First-principles data

At the WC level, a Ni-for-vanadium substitution in HfV2H4 in I4_1/a (Ni doping level: 12.5%) shows a D(E) averaged from about 0.4 eV below to about 0.4 eV above EF of 0.466 states/eV per atom.